Calculated properties

a bilayer of α-In2Se3 (fourfold side down) on α-In2Se3 (fourfold side up) midway between AcBbA BcCaB and AcBbA CaAbC stacking (P⊥ = 1 GPa, sites bottom → top, anions uppercase) was studied in rev-vdW-DF2 (remark: not checked against measurements; a layer's own planes slip at some shifts, so it may keep its form only by symmetry; sensitive to the choice of valence shells), where its energy (enthalpy) relative to AcBbA BcCaB stacking equals 32.43 meV per unit cell and its distance from the top atomic plane of the lower layer to the bottom atomic plane of the upper layer equals 2.982 Å.